Li4Cl3Br (Pm-3m), Hg substituting for Li (next to 6 Cl), 1 in 16
functional: SCAN
theoretical widest gap near the Fermi level: 3.347 eV
theoretical gap between filled and empty levels: 0.453 eV

FeLaSi2 (R-3m)
functional: v2-sregTM
density of states within about 0.2 eV of the Fermi level: 0.800 states/eV per atom
mean Fermi velocity: 3.282 10⁵ m/s